First-principles data

FrPrF4 (Pnma)
functional: r²SCAN+rVV10
shear modulus μ: 27 GPa
Young's modulus (Y): 70 GPa

Ca4Lu2O7 (Cmcm)
functional: DFT-r2SCAN
shear modulus μ: 61 GPa
Young's modulus (Y): 158 GPa

BeAl2SiN4 (Pna21)
functional: DFT-r2SCAN
shear modulus μ: 150 GPa
Young's modulus (Y): 367 GPa

Ta3S2 (I4/mmm, No. 139)
functional: r²SCAN+D4
shear modulus μ: 57 GPa
Young's modulus (Y): 138 GPa

RuNiSc2 (Fm-3m, No. 225)
functional: DFT-r2SCAN
shear modulus μ: 64 GPa
Young's modulus (Y): 165 GPa

VBa2F6 (P2_1/c, No. 14)
functional: r²SCAN+U
shear modulus μ: 18 GPa
Young's modulus (Y): 46 GPa

Rb2NaYH6 (Fm-3m)
functional: DFT-r2SCAN
shear modulus μ: 15 GPa
Young's modulus (Y): 35 GPa

Ti9N11 (P4/mmm, No. 123)
functional: DFT-r2SCAN
shear modulus μ: 133 GPa
Young's modulus (Y): 338 GPa